[HSE06 on r2SCAN geometries] a-In-Ga-O (cation ratio In:Ga = 3:1), O atom (neighbours Ga at 1.91 Å (which has 4 O), Ga at 2.06 Å (5 O), In at 2.24 Å (6 O), In at 2.30 Å (5 O); 2.44 Å from the defect) at an O vacancy (charge 0; the missing O was bonded to 2 In and 1 Ga; nearest metals In at 1.9 Å, In at 2.1 Å, Ga at 2.1 Å, In at 3.4 Å and In at 3.5 Å) (remark: such values missed their lab check; a learned potential made the glass; it may ionize in a larger cell): quadrupole coupling C_Q of ¹⁷O = -1.73 MHz, field-gradient asymmetry η = 0.16
[r2SCAN] tantalum solute at the Σ7 CSL symmetric tilt boundary (321)[-111] in fcc copper, substituting on the most compressed Cu site, one solute atom per 0.96 nm² (remark: this method missed its lab check): segregation energy from a substitutional site in bulk Cu (negative if bound) = 0.41 eV